* glassy InGaZnO4, O atom (bonded to 1 In and 2 Ga; 2.43 Å from the defect) at interstitial H (charge -1; as H on metal; nearest metals Zn at 1.8 Å, Ga at 1.8 Å, In at 2.1 Å, In at 2.7 Å and Zn at 3.1 Å): HSE06 on r2SCAN geometries (remark: such values missed their lab check; a learned potential made the glass; usually not the lowest form at this charge) C_Q (e²qQ/h) of ¹⁷O 5.13 MHz